RhH* + H* → Rh* + H2* on RhAl(110) (mixed Al/Rh termination)
functional: optB88-vdW//rev-vdW-DF2
remark: the same calculation in rev-vdW-DF2 missed its lab check; only an estimate, as no saddle converged
ΔE‡ from the separately adsorbed reactants: 1.36 eV